Computed values

With B3LYP, we obtain for Cs4Na2Li2Te3Se [Fmm2] (remark: doubtful: it includes the strain energy of another functional's geometry) an alloy formation enthalpy from the P-4m2 parent compounds Cs2NaLiTe2 and Cs2NaLiSe2 of 6.937 meV per atom.
With B3LYP, we obtain for Cs2NaLiTeSe [I2_12_12_1] (remark: doubtful: it includes the strain energy of another functional's geometry) an alloy formation enthalpy from the P-4m2 parent compounds Cs2NaLiTe2 and Cs2NaLiSe2 of 9.722 meV per atom.